Relaxed structures from a DFT study of a Ga vacancy near the interface of pseudomorphic Al0.25Ga0.75N on GaN(0001)

They can include metastable forms and reference structures, such as a clean host or a free molecule. Learned potentials proposed many of the starting structures, and made any amorphous part.

A periodic cell (Al20Ga139N160, charge -2, net moment 1 μB), relaxed in HSE06:
319
Lattice="12.7344 0 0 0 11.0283 0 0 0 25.7721" pbc="T T T"
N 3.182 1.829 0.676
N 6.365 1.839 0.717
N 9.547 1.837 0.677
N 12.73 1.831 0.728
N 1.585 4.592 0.684
N 4.779 4.595 0.717
N 7.953 4.593 0.72
N 11.134 4.596 0.729
N 3.185 7.355 0.717
N 6.366 7.351 0.673
N 9.545 7.355 0.72
N 12.725 7.354 0.677
N 1.591 10.104 0.718
N 4.772 10.106 0.717
N 7.958 10.108 0.719
N 11.135 10.107 0.721
Ga 1.595 0.917 1.331
Ga 4.768 0.92 1.329
Ga 7.959 0.922 1.332
Ga 11.134 0.92 1.335
Ga 0.006 3.679 1.326
Ga 3.172 3.674 1.306
Ga 6.361 3.676 1.343
Ga 9.546 3.67 1.335
Ga 1.585 6.425 1.306
Ga 4.776 6.434 1.326
Ga 7.95 6.434 1.332
Ga 11.144 6.437 1.333
Ga 3.181 9.186 1.341
Ga 6.364 9.183 1.33
Ga 9.547 9.189 1.346
Ga 12.732 9.183 1.331
N 1.592 0.918 3.296
N 4.772 0.918 3.295
N 7.958 0.919 3.296
N 11.136 0.918 3.299
N 3.18 3.673 3.283
N 6.365 3.674 3.303
N 9.546 3.672 3.299
N 12.732 3.675 3.295
N 1.587 6.432 3.284
N 4.776 6.434 3.293
N 7.954 6.433 3.296
N 11.14 6.434 3.298
N 3.181 9.19 3.302
N 6.365 9.187 3.295
N 9.547 9.189 3.305
N 12.732 9.188 3.296
Ga 3.181 1.84 3.922
Ga 6.364 1.836 3.925
Ga 9.548 1.837 3.931
Ga 12.733 1.838 3.92
Ga 1.591 4.595 3.915
Ga 4.769 4.594 3.918
Ga 7.956 4.595 3.927
Ga 11.142 4.594 3.921
Ga 0.001 7.35 3.923
Ga 3.179 7.348 3.918
Ga 6.364 7.351 3.928
Ga 9.548 7.35 3.927
Ga 1.589 10.109 3.925
Ga 4.774 10.109 3.924
Ga 7.955 10.109 3.926
Ga 11.141 10.108 3.927
N 3.183 1.838 5.883
N 6.366 1.837 5.885
N 9.549 1.837 5.889
N 12.732 1.837 5.883
N 1.591 4.595 5.879
N 4.773 4.594 5.881
N 7.957 4.595 5.886
N 11.141 4.594 5.883
N -0.001 7.351 5.884
N 3.182 7.351 5.88
N 6.366 7.352 5.887
N 9.549 7.352 5.887
N 1.59 10.109 5.885
N 4.775 10.109 5.884
N 7.957 10.109 5.886
N 11.141 10.109 5.886
Ga 1.59 0.919 6.517
Ga 4.773 0.918 6.518
Ga 7.957 0.918 6.522
Ga 11.142 0.919 6.52
Ga -0.001 3.676 6.516
Ga 3.181 3.676 6.516
Ga 6.364 3.676 6.519
Ga 9.55 3.676 6.52
Ga 1.591 6.431 6.516
Ga 4.772 6.432 6.516
Ga 7.957 6.433 6.521
Ga 11.141 6.432 6.518
Ga -0.001 9.189 6.518
Ga 3.182 9.189 6.517
Ga 6.365 9.19 6.521
Ga 9.549 9.19 6.521
N 1.591 0.919 8.472
N 4.775 0.919 8.473
N 7.958 0.918 8.476
N 11.142 0.919 8.475
N -0.001 3.676 8.474
N 3.183 3.676 8.471
N 6.367 3.676 8.476
N 9.55 3.676 8.475
N 1.591 6.433 8.47
N 4.775 6.433 8.472
N 7.958 6.433 8.475
N 11.141 6.433 8.473
N 3.183 9.19 8.474
N 6.367 9.191 8.475
N 9.549 9.191 8.478
N 12.733 9.19 8.473
Ga 0 1.837 9.115
Ga 3.183 1.838 9.111
Ga 6.366 1.837 9.116
Ga 9.55 1.838 9.114
Ga 1.593 4.596 9.113
Ga 4.773 4.596 9.114
Ga 7.959 4.596 9.116
Ga 11.141 4.595 9.115
Ga 0 7.352 9.111
Ga 3.183 7.351 9.113
Ga 6.366 7.352 9.113
Ga 9.55 7.351 9.116
Ga 1.59 10.11 9.113
Ga 4.776 10.11 9.115
Ga 7.957 10.11 9.119
Ga 11.143 10.11 9.116
N 0 1.835 11.066
N 3.185 1.838 11.059
N 6.368 1.835 11.067
N 9.55 1.838 11.063
N 1.595 4.597 11.062
N 4.774 4.596 11.063
N 7.962 4.598 11.067
N 11.14 4.596 11.067
N 0 7.353 11.059
N 3.184 7.35 11.063
N 6.369 7.354 11.061
N 9.55 7.351 11.067
N 1.59 10.11 11.062
N 4.779 10.111 11.066
N 7.957 10.112 11.071
N 11.144 10.111 11.068
Ga 1.595 0.918 11.712
Ga 4.774 0.92 11.716
Ga 7.96 0.922 11.72
Ga 11.14 0.92 11.716
Ga 0.003 3.677 11.704
Ga 3.184 3.674 11.714
Ga 6.367 3.676 11.704
Ga 9.55 3.674 11.715
Ga 1.591 6.434 11.713
Ga 4.777 6.435 11.713
Ga 7.957 6.435 11.717
Ga 11.145 6.436 11.711
Ga 0.001 9.189 11.714
Ga 3.184 9.19 11.703
Ga 6.366 9.188 11.718
Ga 9.551 9.191 11.707
N 0.003 3.678 13.642
N 6.37 3.676 13.641
N 3.184 9.192 13.639
N 9.551 9.192 13.647
N 1.623 0.933 13.659
N 4.748 0.936 13.664
N 7.99 0.939 13.673
N 11.111 0.936 13.667
N 3.186 3.641 13.659
N 9.55 3.642 13.666
N 1.563 6.452 13.658
N 4.809 6.452 13.658
N 7.93 6.452 13.669
N 11.171 6.454 13.659
N 0.001 9.158 13.664
N 6.368 9.157 13.669
Ga 0.005 1.837 14.288
Al 3.184 1.839 14.282
Ga 6.364 1.843 14.304
Al 9.553 1.84 14.286
Ga 1.6 4.599 14.305
Ga 4.777 4.596 14.3
Ga 7.955 4.594 14.301
Ga 11.145 4.599 14.287
Al 0.002 7.352 14.281
Ga 3.185 7.353 14.3
Al 6.365 7.352 14.284
Ga 9.552 7.355 14.3
Ga 1.596 10.106 14.303
Ga 4.771 10.109 14.303
Ga 7.96 10.11 14.301
Ga 11.145 10.108 14.302
N 3.182 1.825 16.152
N 9.555 1.844 16.175
N 0.006 1.868 16.23
N 6.367 1.877 16.25
N 1.571 4.581 16.238
N 4.815 4.586 16.227
N 7.934 4.58 16.247
N 11.173 4.585 16.23
N 3.195 7.387 16.227
N 6.373 7.355 16.17
N 9.55 7.392 16.247
N 12.723 7.355 16.152
N 1.623 10.084 16.248
N 4.747 10.091 16.245
N 7.99 10.098 16.249
N 11.113 10.097 16.248
Al 0.021 3.686 16.8
Ga 1.611 0.922 16.86
Ga 4.757 0.928 16.874
Ga 7.966 0.932 16.864
Ga 11.145 0.929 16.864
Ga 3.185 3.666 16.918
Al 6.358 3.684 16.866
Ga 9.559 3.677 16.864
Ga 1.586 6.436 16.919
Ga 4.777 6.433 16.862
Ga 7.951 6.44 16.861
Ga 11.161 6.444 16.858
Ga 0.004 9.168 16.872
Al 3.186 9.176 16.866
Ga 6.364 9.181 16.862
Al 9.553 9.196 16.855
N 12.524 3.555 18.662
N 6.404 3.686 18.747
N 3.209 9.204 18.748
N 9.546 9.2 18.744
N 1.635 0.924 18.811
N 4.773 0.897 18.82
N 8.001 0.945 18.816
N 11.11 0.948 18.817
N 3.337 3.526 18.757
N 9.56 3.654 18.818
N 4.814 6.452 18.808
N 7.932 6.458 18.814
N 11.167 6.47 18.811
N 1.537 6.634 18.758
N 6.383 9.142 18.814
N 12.704 9.192 18.82
Ga 0.037 1.816 19.449
Al 3.205 1.853 19.406
Ga 6.359 1.86 19.408
Al 9.558 1.853 19.418
Ga 4.731 4.572 19.401
Ga 7.953 4.597 19.42
Ga 3.141 7.32 19.401
Al 6.359 7.341 19.415
Al 0.026 7.36 19.408
Ga 9.551 7.37 19.418
Ga 1.609 10.087 19.409
Ga 4.778 10.091 19.422
Ga 7.963 10.111 19.416
Ga 11.129 10.12 19.423
Ga 11.148 4.638 19.451
N 3.19 1.82 21.309
N 9.551 1.843 21.311
N 6.369 7.35 21.309
N 12.721 7.366 21.31
N 6.37 1.876 21.377
N 12.732 1.866 21.392
N 4.813 4.576 21.375
N 7.929 4.579 21.383
N 11.167 4.582 21.393
N 3.186 7.391 21.375
N 9.548 7.392 21.381
N 1.624 10.088 21.378
N 4.749 10.084 21.387
N 7.99 10.093 21.379
N 11.101 10.096 21.385
N 1.541 4.565 21.601
Ga 3.145 3.685 21.919
Ga 1.581 6.394 21.92
Ga 1.61 0.925 21.974
Ga 4.765 0.923 21.969
Ga 7.963 0.928 21.971
Ga 11.136 0.926 21.981
Al 0.021 3.687 21.989
Al 6.356 3.681 21.968
Ga 9.55 3.673 21.981
Ga 4.767 6.428 21.96
Ga 7.949 6.438 21.974
Ga 11.161 6.444 21.979
Ga 0.001 9.179 21.97
Al 3.182 9.178 21.968
Ga 6.364 9.176 21.974
Al 9.549 9.191 21.978
N 1.623 0.936 23.943
N 4.745 0.932 23.939
N 7.991 0.937 23.938
N 11.098 0.932 23.944
N 3.206 3.618 23.948
N 9.539 3.635 23.944
N 6.369 3.674 23.873
N 12.689 3.651 23.91
N 1.552 6.482 23.948
N 4.809 6.452 23.935
N 7.922 6.452 23.94
N 11.171 6.453 23.946
N 6.368 9.147 23.94
N 3.184 9.194 23.874
N 9.545 9.188 23.878
N 12.727 9.157 23.94
Ga 1.585 4.591 24.433
Al 3.186 1.84 24.535
Ga 6.362 1.844 24.524
Al 9.546 1.838 24.542
Ga 12.728 1.836 24.538
Ga 4.77 4.587 24.518
Ga 7.947 4.591 24.529
Ga 11.137 4.59 24.539
Al 6.36 7.347 24.537
Al 0.003 7.354 24.537
Ga 3.174 7.353 24.518
Ga 9.548 7.354 24.53
Ga 1.595 10.105 24.524
Ga 4.769 10.104 24.524
Ga 7.959 10.106 24.528
Ga 11.134 10.104 24.53

A periodic cell (Al20Ga139N160, charge -3), relaxed in HSE06:
319
Lattice="12.7344 0 0 0 11.0283 0 0 0 25.7721" pbc="T T T"
N 3.183 1.828 0.677
N 6.366 1.84 0.718
N 9.547 1.837 0.675
N 12.731 1.83 0.726
N 1.587 4.592 0.669
N 4.781 4.596 0.721
N 7.954 4.593 0.72
N 11.134 4.596 0.727
N 3.188 7.357 0.72
N 6.367 7.352 0.675
N 9.545 7.355 0.72
N 12.724 7.356 0.678
N 1.592 10.104 0.717
N 4.774 10.106 0.719
N 7.959 10.108 0.719
N 11.135 10.107 0.72
Ga 1.595 0.918 1.325
Ga 4.768 0.921 1.326
Ga 7.961 0.922 1.327
Ga 11.135 0.921 1.328
Ga 0.01 3.681 1.31
Ga 3.169 3.676 1.293
Ga 6.362 3.676 1.34
Ga 9.548 3.671 1.329
Ga 1.585 6.421 1.293
Ga 4.777 6.434 1.324
Ga 7.952 6.434 1.327
Ga 11.144 6.436 1.327
Ga 3.181 9.187 1.338
Ga 6.365 9.184 1.327
Ga 9.548 9.189 1.341
Ga 12.732 9.184 1.325
N 1.592 0.918 3.294
N 4.773 0.919 3.294
N 7.959 0.919 3.295
N 11.136 0.919 3.296
N 3.18 3.674 3.278
N 6.366 3.674 3.303
N 9.547 3.672 3.296
N 12.733 3.676 3.288
N 1.588 6.432 3.278
N 4.777 6.434 3.294
N 7.955 6.433 3.295
N 11.14 6.435 3.296
N 3.182 9.191 3.302
N 6.366 9.187 3.295
N 9.548 9.189 3.303
N 12.732 9.189 3.294
Ga 3.181 1.841 3.917
Ga 6.365 1.836 3.923
Ga 9.549 1.837 3.927
Ga 12.733 1.84 3.914
Ga 1.591 4.595 3.908
Ga 4.769 4.593 3.914
Ga 7.957 4.595 3.923
Ga 11.143 4.593 3.915
Ga 0.002 7.349 3.917
Ga 3.178 7.348 3.913
Ga 6.364 7.351 3.926
Ga 9.549 7.35 3.924
Ga 1.589 10.109 3.921
Ga 4.774 10.109 3.922
Ga 7.956 10.109 3.924
Ga 11.142 10.109 3.923
N 3.183 1.838 5.879
N 6.366 1.837 5.883
N 9.549 1.837 5.886
N 12.733 1.838 5.878
N 1.591 4.595 5.874
N 4.774 4.594 5.878
N 7.958 4.595 5.884
N 11.141 4.594 5.879
N -0.001 7.351 5.88
N 3.182 7.351 5.877
N 6.366 7.352 5.885
N 9.549 7.352 5.884
N 1.59 10.109 5.882
N 4.775 10.109 5.883
N 7.957 10.109 5.884
N 11.141 10.109 5.883
Ga 1.59 0.919 6.514
Ga 4.773 0.919 6.517
Ga 7.957 0.918 6.521
Ga 11.143 0.919 6.517
Ga 0 3.676 6.513
Ga 3.181 3.677 6.513
Ga 6.365 3.676 6.517
Ga 9.55 3.677 6.518
Ga 1.591 6.431 6.513
Ga 4.772 6.432 6.515
Ga 7.958 6.433 6.52
Ga 11.142 6.432 6.515
Ga -0.001 9.189 6.516
Ga 3.182 9.188 6.516
Ga 6.366 9.19 6.52
Ga 9.549 9.19 6.52
N 1.591 0.919 8.468
N 4.775 0.919 8.471
N 7.958 0.918 8.474
N 11.142 0.919 8.471
N -0.001 3.676 8.469
N 3.183 3.676 8.467
N 6.366 3.676 8.473
N 9.55 3.676 8.471
N 1.591 6.433 8.466
N 4.775 6.433 8.469
N 7.958 6.433 8.472
N 11.141 6.433 8.469
N 3.184 9.19 8.471
N 6.367 9.191 8.473
N 9.549 9.191 8.476
N 12.733 9.19 8.469
Ga 0 1.837 9.115
Ga 3.183 1.838 9.112
Ga 6.366 1.837 9.118
Ga 9.55 1.838 9.115
Ga 1.593 4.596 9.113
Ga 4.773 4.595 9.115
Ga 7.959 4.596 9.117
Ga 11.141 4.595 9.115
Ga 0 7.352 9.112
Ga 3.183 7.35 9.115
Ga 6.366 7.352 9.115
Ga 9.55 7.351 9.117
Ga 1.59 10.11 9.114
Ga 4.775 10.11 9.117
Ga 7.957 10.11 9.121
Ga 11.143 10.11 9.117
N 0 1.835 11.061
N 3.184 1.838 11.056
N 6.368 1.835 11.066
N 9.55 1.838 11.06
N 1.595 4.596 11.058
N 4.774 4.596 11.062
N 7.961 4.597 11.065
N 11.14 4.596 11.061
N 3.184 7.35 11.061
N 0 7.353 11.055
N 6.368 7.354 11.06
N 9.549 7.351 11.065
N 1.589 10.109 11.06
N 4.778 10.111 11.065
N 7.957 10.112 11.07
N 11.145 10.111 11.065
Ga 1.594 0.918 11.716
Ga 4.773 0.921 11.72
Ga 7.961 0.922 11.725
Ga 11.141 0.921 11.72
Ga 0.002 3.677 11.706
Ga 3.182 3.674 11.719
Ga 6.366 3.677 11.71
Ga 9.551 3.674 11.72
Ga 1.59 6.433 11.718
Ga 4.777 6.434 11.718
Ga 7.957 6.435 11.721
Ga 11.145 6.435 11.715
Ga 0.001 9.188 11.719
Ga 3.182 9.19 11.708
Ga 6.366 9.188 11.722
Ga 9.552 9.191 11.711
N 0.001 3.676 13.634
N 6.369 3.676 13.642
N 3.184 9.191 13.64
N 9.551 9.192 13.647
N 1.624 0.932 13.656
N 4.748 0.936 13.665
N 7.99 0.939 13.674
N 11.11 0.936 13.664
N 3.184 3.641 13.658
N 9.55 3.641 13.663
N 1.562 6.451 13.657
N 4.808 6.452 13.658
N 7.93 6.451 13.668
N 11.171 6.454 13.655
N 0 9.158 13.663
N 6.368 9.157 13.67
Ga 0.005 1.841 14.302
Al 3.181 1.84 14.289
Ga 6.364 1.844 14.311
Al 9.555 1.842 14.295
Ga 1.592 4.595 14.322
Ga 4.773 4.595 14.309
Ga 7.958 4.592 14.31
Ga 11.149 4.597 14.301
Al 0.002 7.351 14.288
Ga 3.182 7.351 14.308
Al 6.365 7.351 14.289
Ga 9.555 7.354 14.307
Ga 1.595 10.107 14.311
Ga 4.769 10.109 14.31
Ga 7.961 10.11 14.308
Ga 11.145 10.111 14.312
N 3.179 1.826 16.155
N 9.556 1.844 16.178
N 0.008 1.86 16.224
N 1.561 4.576 16.238
N 4.812 4.586 16.23
N 7.931 4.578 16.249
N 11.168 4.59 16.224
N 3.195 7.386 16.23
N 6.373 7.356 16.171
N 9.548 7.392 16.248
N 12.723 7.353 16.154
N 4.746 10.092 16.248
N 6.365 1.877 16.253
N 1.622 10.081 16.25
N 7.99 10.098 16.252
N 11.111 10.095 16.25
Ga 1.602 0.925 16.871
Ga 4.751 0.933 16.881
Ga 7.969 0.935 16.871
Ga 11.152 0.936 16.886
Al 0.006 3.676 16.9
Ga 3.166 3.672 16.933
Al 6.356 3.686 16.872
Ga 9.57 3.678 16.886
Ga 1.582 6.419 16.932
Ga 4.775 6.433 16.866
Ga 7.952 6.437 16.866
Ga 11.162 6.435 16.867
Ga 0.002 9.163 16.88
Al 3.182 9.175 16.872
Ga 6.364 9.182 16.867
Al 9.554 9.193 16.862
N 12.566 3.575 18.676
N 9.539 9.185 18.749
N 1.628 0.924 18.816
N 4.771 0.899 18.825
N 7.992 0.941 18.822
N 11.09 0.916 18.827
N 3.359 3.525 18.763
N 6.399 3.689 18.751
N 9.527 3.653 18.828
N 4.818 6.457 18.812
N 7.928 6.457 18.818
N 11.166 6.462 18.814
N 1.551 6.659 18.763
N 6.38 9.143 18.817
N 3.211 9.214 18.752
N 12.7 9.186 18.825
Ga 0.018 1.896 19.408
Al 3.192 1.857 19.404
Ga 6.356 1.864 19.407
Al 9.561 1.855 19.412
Ga 4.738 4.575 19.401
Ga 7.955 4.593 19.421
Ga 11.21 4.579 19.41
Al 0.024 7.35 19.405
Ga 3.148 7.334 19.401
Al 6.362 7.343 19.416
Ga 9.558 7.353 19.417
Ga 1.599 10.097 19.406
Ga 4.778 10.097 19.422
Ga 7.966 10.109 19.416
Ga 11.124 10.115 19.422
N 3.191 1.821 21.312
N 9.548 1.841 21.314
N 6.37 7.352 21.313
N 12.723 7.365 21.313
N 6.369 1.878 21.381
N 12.731 1.865 21.389
N 4.819 4.58 21.38
N 7.926 4.58 21.39
N 11.167 4.58 21.39
N 3.193 7.398 21.38
N 9.547 7.39 21.385
N 1.623 10.088 21.382
N 4.751 10.087 21.391
N 7.99 10.092 21.383
N 11.1 10.091 21.391
N 1.556 4.574 21.688
Ga 3.158 3.682 21.919
Ga 1.586 6.408 21.919
Ga 1.599 0.93 21.96
Ga 4.764 0.926 21.966
Ga 7.965 0.929 21.966
Ga 11.141 0.927 21.965
Al 0.018 3.685 21.967
Al 6.36 3.682 21.969
Ga 9.557 3.676 21.966
Ga 4.769 6.43 21.96
Ga 7.951 6.437 21.971
Ga 11.161 6.432 21.965
Ga 0 9.178 21.965
Al 3.182 9.184 21.967
Ga 6.366 9.178 21.972
Al 9.55 9.188 21.975
N 1.624 0.937 23.942
N 4.747 0.931 23.942
N 7.99 0.936 23.939
N 11.096 0.93 23.942
N 9.538 3.635 23.943
N 12.682 3.646 23.907
N 6.371 3.675 23.877
N 4.81 6.453 23.94
N 7.922 6.452 23.943
N 11.172 6.454 23.945
N 6.369 9.147 23.943
N 3.186 9.197 23.877
N 9.544 9.186 23.88
N 12.726 9.159 23.942
N 3.22 3.612 23.956
N 1.554 6.497 23.956
Ga 1.586 4.592 24.379
Al 3.187 1.838 24.532
Ga 6.364 1.844 24.52
Al 9.548 1.839 24.533
Ga 12.726 1.835 24.526
Ga 4.773 4.587 24.517
Ga 7.951 4.59 24.523
Ga 11.137 4.589 24.529
Al 6.362 7.347 24.535
Al 0.002 7.356 24.534
Ga 3.176 7.357 24.517
Ga 9.551 7.352 24.524
Ga 1.594 10.108 24.517
Ga 4.771 10.105 24.521
Ga 7.96 10.106 24.524
Ga 11.134 10.107 24.522
